We ran LDA on ZrO₂:Gd (Pca2₁, 12.5% cation-site substitution, 3.12% of O sites vacant for charge balance) ((001) film, +2% biaxial strain, Zr₂₈Gd₄O₆₂ SQS cell, single domain, axis 1 = long axis, axis 3 ∥ P (fluorite reference)) (remark: not checked against measurements; a more distorted form of the stress-free polar phase is lower) and found that its elastic stiffness constant C11 is 303 GPa, its elastic stiffness constant C22 is 341 GPa, its elastic stiffness constant C33 is 336 GPa, its elastic stiffness constant C23 is 122 GPa, its elastic stiffness constant C13 is 112 GPa and its elastic stiffness constant C12 is 110 GPa.
When a lone Co adatom on the Cu-alloyed Ru(0001) surface, with Cu in 25% of top-layer sites is calculated with r2SCAN+rVV10 (remark: the slab's magnetism may be an artefact; the added element's arrangement is assumed), the d_min(adatom–Ru) at the saddle point of the lowest-energy hopping path is 2.33 angstrom, the zTS − z_top(clean) for the lowest-barrier hop is 1.75 angstrom, the Bader charge in the transition state (TS) of the easiest hop is 0.22 e and the adatom spin moment magnitude (Hirshfeld) at the lowest-barrier hopping saddle point is 2.24 μB.
We ran r²SCAN on a Ga atom (bonded to 4 O; 3.42 Å from the defect) at an O vacancy with two H 2.2 and 4.7 Å away (charge +2; as one H on metal and a hydroxyl; the missing O was bonded to 2 In, 1 Ga and 1 Zn; the metals nearest to the vacant site are Zn at 2.0 Å, Ga at 2.1 Å, In at 2.5 Å, In at 2.9 Å and Ga at 3.2 Å) in amorphous multicomponent oxide with In, Ga and Zn cations in a mole ratio of 1:2:1 (remark: such values missed their lab check; a learned potential made the glass) and found that its C_Q(⁷¹Ga) is 8.6 MHz and its electric-field-gradient (EFG) asymmetry η is 0.61.
When the reaction O(surface) + F2(g) → 2 F(surface) + 1/2 O2(g) on initially bare anatase TiO2(001), after replacing 5.5 O per nm² by 2 F each (1.28 nm² cell) is calculated with r2SCAN+rVV10 (remark: not checked against measurements; the starting surface has a lower form), the integral reaction energy at this coverage, averaged from zero coverage is -5.21 eV.
When Re incorporated on the Al sublattice (Re_Al) in Al₂MgO₄ spinel (Fd3̄m, cubic) is calculated with r²SCAN, the Bader charge of the Re atom in charge state -2 is 0.49 e.
When an isolated Au adatom on Pt(100) is calculated with RPBE (remark: the same calculation in r2SCAN+rVV10 missed its lab check on metal adatoms), the atomic adsorption energy with respect to the isolated atom (negative means binding) is -2.805 eV.
We ran optB88-vdW//rev-vdW-DF2 on the reaction Si3H8* → SiH3SiH2SiH2* + H* on Si-terminated C54-TiSi2(111) precovered with 3.7 N(CH3)2 per nm² (1.36 nm² cell) (remark: the same calculation in rev-vdW-DF2 missed its lab check on clean surfaces' barriers; the surface itself rearranges; the layer rearranges into a higher form than its reference, and a lower one may exist; any barrier to entering the layer is left out) and found that its transition-state energy referenced to the vapour-phase reactant is 0.58 eV.
When interstitial F in Al2SbAs (P-4m2) (an ordered alloy) is calculated with r2SCAN+rVV10 with HSE06 band edges (remark: a lower state may be missing; a charge may not be stable), the highest thermodynamically stable charge state is 1 e.
We ran r²SCAN on Cr incorporated on the B sublattice (Cr_B) in zincblende BN (N↑ − N↓ equivalent to 4 μB at q = -1 and 5 μB at q = -2) and found that its mass-weighted displacement ΔQ between charge states -1 and -2 is 0.44 amu^½ Å and its maximum atomic displacement between charge states -1 and -2 is 0.07 angstrom.
When near-surface diffusion of atomic H into the Rh(100) slab (initial state: most stable subsurface site down to 2.15 Å, final state: most stable site 2.15–4.3 Å deep, moving atom: the most weakly adsorbed of 9 H per cell (15.5 nm⁻²), others remain adsorbed) is calculated with RPBE on rescaled rev-vdW-DF2 geometries (remark: not checked against measurements), the ZPE-uncorrected overall barrier is 0.35 eV.
We ran ωB97M-V//ωB97X-D3(BJ) on the gas-phase protolysis Rh(C2H4)2Cp + CH3C(O)OH → Rh(CH3C(O)O)(C2H4)2 + CpH and found that its Eckart tunnelling factor κ at 100 °C for the highest TS is 5.1, its Eckart tunnelling factor κ at 200 °C for the highest TS is 2.6, its Eckart tunnelling factor κ at 300 °C for the highest TS is 1.9 and its Eckart tunnelling factor κ at 400 °C for the highest TS is 1.6.
When a regular Si-Si bond near the interface of SiO₂ on relaxed Si₀.₂₅Ge₀.₇₅(001) (0.7 Å into the Si0.25Ge0.75 from interface 2, total charge 0, reaction: Si-Si + NH3 → Si-NH2 + H-Si) is calculated with HISS (remark: one path at one site in one model; an end point may not be fully relaxed; the path dips below its start; not checked against measurements), the relative energy of the initial state (zero: separated neutral site and NH₃ gas molecule) is 0.66 eV.
When Si3Ge (P-4m2) with N on 1.04% of the Si sites (3.8×10²⁰ cm⁻³) (ordered alloy, periodic array of neutral dopants, site beside 4 Si, at the undoped r2SCAN lattice, site symmetry m, no spin-orbit coupling) is calculated with LAK on r2SCAN geometries (remark: not checked against measurements; another form is close in energy, and other methods may prefer it), the conduction valley energy at k = 0.33·Z (from Γ) relative to the CBM in the undoped host is 0.156 eV.
When a Ta atom (bonded to 5 N, and to F of the surface) of intact adsorbed Ta(NMe2)5 on Si(100)-(2×1), with one F on each dimer atom (coverage 0.85 per nm²) is calculated with HSE06 ΔSCF on r2SCAN+rVV10 geometries (remark: not checked against measurements; at best metastable, as a reacted form is lower; less sure for a transition metal in a compound), the Ta 4f7/2 BE shift referenced to Ta bonded to 5 N in the free pentakis(dimethylamino)tantalum molecule is 1.47 eV.
We ran r2SCAN + T-matrix and Boltzmann transport on Te on Ge's site in diamond-cubic Ge (Fd-3m) (charge +1, 1 unpaired electron, no free-carrier scattering, 1e20 defects/cm³) (remark: this method missed its lab check on dopants that give free carriers; leaves out scattering by the defect's spin or reorientation; sensitive to a small gap between the defect's levels) and found that its κL at 200 K is 53.0 W m⁻¹ K⁻¹, its κL at 400 K is 29.7 W m⁻¹ K⁻¹ and its κL at 600 K is 20.8 W m⁻¹ K⁻¹.
We ran r²SCAN on a Ga atom (bonded to 6 O; 3.62 Å from the defect) at interstitial H (charge -1; as H on metal; nearest metals In at 1.8 Å, In at 2.1 Å, Ga at 2.7 Å, In at 3.2 Å and Ga at 3.4 Å) in a-In-Ga-O (cation ratio In:Ga = 1:1) (remark: not checked against measurements; a learned potential made the glass; usually not the lowest form at this charge; includes a lasting rearrangement of the glass; without the cell's charged background, about 0.2 eV higher per unit of positive charge; with the core hole its sign may differ) and found that its initial-state contribution to the Ga 1s binding energy shift from the average over Ga atoms in the defect-free film is -0.05 eV and its initial-state contribution to the Ga 1s binding energy shift, referenced to the same atom with no defect present is 0.22 eV.
When Al incorporated on the Zr sublattice paired with a H interstitial (Al_Zr–Hᵢ) in ZrHfO₄ (Pc, monoclinic) (polar orthorhombic phase, Hf and Zr in alternate (001) planes, charge +1, spin 1/2, about C1 symmetry, nucleus: Zr with 7 O at 2.04 to 2.25 Å, 2.04 Å from the atom with the most spin) is calculated with DD-PBE0 on HSE06 geometries (remark: a lower, rearranged state exists), the CQ(⁹¹Zr) is 32.3 MHz and the Voronoi atomic spin population ρ is -0.018 electrons.
We ran G0W0@ωB97X-D3(BJ)//ωB97X-D3(BJ) on gaseous MoO2(NH2)(iPr-amd) (name: amido(N,N'-diisopropylacetamidinato)dioxomolybdenum) (remark: not checked against measurements) and found that its vertical ionization energy from occupied level 25 (counted from the HOMO, degenerate levels as one) is 17.8 eV, its vertical ionization energy from occupied level 26 (counted from the HOMO, degenerate levels as one) is 19.0 eV, its vertical ionization energy from occupied level 27 (counted from the HOMO, degenerate levels as one) is 20.4 eV, its vertical ionization energy from occupied level 28 (counted from the HOMO, degenerate levels as one) is 22.4 eV, its vertical ionization energy from occupied level 29 (counted from the HOMO, degenerate levels as one) is 23.8 eV and its vertical ionization energy from occupied level 30 (counted from the HOMO, degenerate levels as one) is 23.9 eV.
We ran r2SCAN+rVV10 on r2SCAN geometries on the recoil ejection of Al(NH2) from the surface of AlN(0001) with 0.75 ML NH₂ and 0.25 ML NH₃ on top Al sites (entire Al(NH₂) fragment knocked perpendicularly away from the surface, initially held by 3 Al–N bonds with its Al atom 2.42 Å lower than the highest atom, lateral cell area 1.00 nm², 0 K) (remark: not checked against measurements) and found that its ΔE for removal of neutral Al(NH₂) to infinity (all atoms frozen) is 10.09 eV.
When vacancy-assisted diffusion of substitutional F on O sites in cubic Sc₂O₃ (path: the lowest for long-range travel, charge +1) is calculated with r²SCAN (remark: a rival form or path lies close; not checked against measurements), the diffusion barrier at -1.5% volume change under isotropic (hydrostatic) strain is 2.145 eV, the diffusion barrier at +1.5% volume change under isotropic (hydrostatic) strain is 2.067 eV, the migration energy at -2% biaxial strain in the (001) plane for the most favorable orientation is 1.957 eV, the migration energy at +2% biaxial strain in the (001) plane for the most favorable orientation is 1.900 eV, the lowest migration barrier over all orientations with uniaxial stress along [110] giving -1% strain is 2.075 eV and the lowest migration barrier over all orientations with uniaxial stress along [110] giving +1% strain is 2.069 eV.
We ran DD-RSH-CAM on a Pt interstitial (Ptᵢ) in AlInP₂ (P4̄m2, tetragonal) (remark: a lower state may be missing; spin-orbit coupling matters here, and is left out; less sure for a partly filled d or f shell; this method missed its lab check) and found that its (+/0) level relative to the valence band maximum is 0.54 eV and its (+/0) level's depth below the conduction band minimum is 1.84 eV.
When Re solute in Mo₂C (Pbcn, orthorhombic) (chemical-potential range limited by precipitation of the pure elements or by vacancies forming spontaneously, without other compounds as competing phases) is calculated with optB86b-vdW on r2SCAN geometries (remark: the same calculation in r2SCAN missed its lab check), the equilibrium Ea for Mo-vacancy-assisted diffusion from the ground-state site, Mo-rich is 5.32 eV and the equilibrium activation energy for diffusion by the Mo vacancy mechanism, relative to its most stable site (C-rich limit) is 5.04 eV.
We ran LDA on wurtzite GaN with 12.5% Mg and 12.5% Sn on the cation sublattice (0 GPa, Ga₃₆Mg₆Sn₆N₄₈ quasirandom supercell, single configuration, one polar domain) (remark: not checked against measurements) and found that its elastic stiffness constant C11 is 318 GPa, its elastic stiffness constant C12 is 128 GPa, its elastic stiffness constant C13 is 98 GPa, its elastic stiffness constant C33 is 332 GPa and its elastic stiffness constant C44 is 83 GPa.
When substitutional Be on the Ti site at the maximum of the generalized stacking fault energy (GSFE) curve for 1/3[1̄21̄0] slip on the (101̄0) plane in Ti (P6₃/mmc, hexagonal) is calculated with r²SCAN (remark: not checked against measurements; this method probably overstates the magnetism), the E_seg at the site nearest the fault plane, negative for binding is 0.289 eV and the ΔE_seg (most favorable site near the fault, negative = segregation favored) is -0.251 eV.